First-principles data

Q: What does LDA on rescaled PBEsol geometries give for the [0001] step on the (10-10) surface of Ru [P63/mmc] ((2-1-10) vicinal slab, no reconstruction, step height 1 layer, terrace width 4.0 Å, short first interlayer spacing on the terrace, lowest-energy step-edge termination (PBEsol), minimum coordination number 7 at Ru) (remark: the same calculation in r2SCAN+rVV10 missed its lab check)?
A: The step formation energy per period is 1194 meV and the step formation energy per length is 283.0 meV/Å.

Q: What does LDA on rescaled PBEsol geometries give for the [1-12] step on the (110) surface of Cu [Fm-3m] (no reconstruction, monolayer-high, from the (13 11 -1) vicinal surface with 12.4 Å wide terraces) (remark: the same calculation in r2SCAN+rVV10 missed its lab check)?
A: The step formation energy per period is 175 meV and the step formation energy per length is 40.6 meV/Å.